Q: What does rVV10 give for urea phase IV (CH₄N₂O) (external pressure of 1 GPa)?
A: The distance from oxygen to the furthest atom in its first coordination sphere is 1.271 angstrom and the volumetric strain is -7.454 %.

Task: estimate the DFT (r2SCAN) result for orthorhombic KAlO₂ (biaxial ε_∥ = -0.8%, (001) plane).
Answer: distance from oxygen to the furthest atom in its first coordination sphere 1.761 angstrom and strain along the (001) plane normal 0.721 %

Task: estimate the DFT (r2SCAN) result for Ba₄NiBiO₈ in #65 (uniaxial strain ε = +1.5% along [001]).
Answer: distance from oxygen to the furthest atom in its first coordination sphere 2.149 angstrom and mean lateral strain ε_lat -0.362 %

Task: estimate the DFT (r2SCAN) result for Bi3NbO7 in C2221 (+1.6% biaxial strain in the (010) plane).
Answer: distance from oxygen to the furthest atom in its first coordination sphere 2.480 angstrom and strain along the (010) plane normal -1.391 %

Q: What does DFT (r2SCAN) give for brannerite-type ZnV2O6 in C2/m (-1% uniaxial strain along [001])?
A: The distance from oxygen to the furthest atom in its first coordination sphere is 1.846 angstrom and the mean lateral strain ε_lat is 0.152 %.

Task: estimate the DFT (r2SCAN) result for CdCr2VO6 in R3 (+3% uniaxial strain along [11-20], other dimensions held).
Answer: distance from oxygen to the furthest atom in its first coordination sphere 2.178 angstrom

Task: estimate the HSE06+D3 result for C₁₈H₁₀Cl₂O₂S₂ in #2.
Answer: distance from oxygen to the furthest atom in its first coordination sphere 1.224 angstrom

Q: What does DFT (r2SCAN) give for Ni₃O₄ in #65?
A: The distance from oxygen to the furthest atom in its first coordination sphere is 2.043 angstrom.